Computed values

## SiC in F-43m, Frank partial of vacancy type, Burgers vector 1/3⟨111⟩, line along ⟨110⟩, fault plane (111), lowest core structure found, dipole array with cores 13 Å apart
DFT (r2SCAN) results
remark: not checked against measurements; the cell has little or no gap, so it may not be converged
smallest bond angle (at the Si core): 77 degrees
largest bond angle (at the Si core): 150 degrees